DFT results

Li2AgF4 (space group C2/c), (001) surface; DFT (r2SCAN); surface energy per unit area 0.31 J/m2
wülfingite (ZnO2H2), (110) facet; r²SCAN+rVV10; surface energy per unit area 0.75 J/m2
IrFe8 (space group I4/mmm, #139), (210) facet; DFT (r2SCAN); surface energy per unit area 2.60 J/m2
Co5MgY12 (space group Immm, #71), (110) facet; DFT (r2SCAN); surface energy per unit area 1.05 J/m2